First-principles data

When adsorbed H atom on I-precovered Ir(111), I precoverage 4.8 × 10¹⁴ cm⁻² (1.03 nm² of surface per periodic cell) is calculated with rev-vdW-DF2 (remark: this method missed its lab check on clean surfaces), the formation energy E_f with respect to gaseous H2 is -0.48 eV and the shift in adsorption energy vs. the clean surface (positive if weaker) is 0.02 eV.

When Al(CH3)2 on Al/Ni-terminated NiAl(110) with 3.2 preadsorbed PF3 per nm² (0.94 nm² of surface per periodic cell) is calculated with RPBE//rev-vdW-DF2 (remark: the same calculation in rev-vdW-DF2 missed its lab check on clean surfaces), the formation energy relative to Al(s), CH4(g) and H2(g) is 1.39 eV and the shift in adsorption energy vs. the clean surface (positive if weaker) is 0.57 eV.

We ran RPBE//rev-vdW-DF2 on Al(N(CH3)2) adsorbed on Al/Cu-terminated θ-CuAl2(101) (remark: the same calculation in rev-vdW-DF2 missed its lab check) and found that its ΔEf [Al(s), CH4(g), NH3(g), H2(g) reference] is 1.88 eV.

When CH3CHCHC(ads) on CoSi2(110) with Co/Si termination is calculated with rev-vdW-DF2 (remark: this method missed its lab check), the formation energy with CH4(g) and H2(g) as reference states is 3.85 eV.